First-principles data

compound; space group; functional; average volume per atom [Å³ per atom]
ZrCuAl; P63/mmc; r²SCAN; 17